Calculated properties

When interstitially incorporated Ge in amorphous Ti42Si8N50 (relaxed from the largest voids, mean over sites) is calculated with PBEsol on r2SCAN geometries (remark: the same calculation in r2SCAN missed its lab check; a learned potential made the glass; an estimate, as the glass settled further at some sites; the glass settled further at some sites; other atoms move most in some hops; single hops understate the barrier to diffusion), the dissolution energy at the saddle point of the lowest-barrier hop, relative to bulk Ge is 2.07 eV. We ran PBEsol on a single Mn adatom at an A step (with a square microfacet) of Ir(111) (remark: the same calculation in r2SCAN+rVV10 missed its lab check on barriers) and found that its upper-terrace diffusion barrier (hopping) is 0.201 eV, its Ea for hopping along the step foot is 0.668 eV, its hopping barrier for interlayer transport down the step, measured from the upper-edge site is 0.349 eV and its ESB for a descending hop (descent transition state relative to terrace transition state) is 0.190 eV. We ran HSE06+D3(BJ)//r2SCAN+rVV10 on W_6/m-HfO2(-111) with 2.3 terminal OH/nm² and 2.3 bridging OH/nm² (lowest form found, unreacted with the surface) (remark: the same calculation in r2SCAN+rVV10 missed its lab check; rests on an intact structure that is metastable against reacting with the surface; a lower structure may have been missed) and found that its binding energy per atom relative to isolated adatoms (positive = bound) is 2.82 eV, its per-atom atomisation energy of the adsorbed cluster into gas-phase atoms, leaving the clean slab is 5.16 eV and its energy required to break up into separate 4- and 2-atom clusters on the surface is 5.02 eV. When the gas-phase oxidative addition Rh(EtCp)(CO) + CH3CH2I → Rh(C2H5)(EtCp)I(CO) is calculated with ωB97M-V//ωB97X-D3(BJ) (remark: this method missed its lab check on transition metals' reaction enthalpies), the heat of reaction ΔH at 298 K is -196.2 kJ mol⁻¹, the reaction free energy ΔG at 100 °C and 1 bar is -122.9 kJ mol⁻¹, the reaction free energy ΔG at 200 °C and 1 bar is -102.7 kJ mol⁻¹, the reaction free energy ΔG at 300 °C and 1 bar is -82.5 kJ mol⁻¹ and the reaction free energy ΔG at 400 °C and 1 bar is -62.4 kJ mol⁻¹.